First-principles data

compound	system	functional	remark	average cation charge from Bader analysis in cation layer 7 [e]	average cation charge from Bader analysis in cation layer 8 [e]
shorted thin-film capacitor of wurtzite-structured Al0.67Sc0.33N(0001) with Ti-terminated TiN(111) as top and bottom electrodes	8 cation planes thick, ordered alloy with zigzag chains of the rarer cation, rock-salt TiN strained to fit the film, single domain, with Y in place of all the outermost cations at its top interface, polarized away from the top interface, planes counted from the interface that the polarization points away from	r2SCAN+rVV10	not checked against measurements; the electrode is strained by up to 5.6%	2.22	1.71